DFT results

Q: What does r2SCAN give for Ba2CuAu6Ge in R-3m?
A: The interband ε2 (3 eV) is 7.6 and the interband ε2 (5 eV) is 5.0.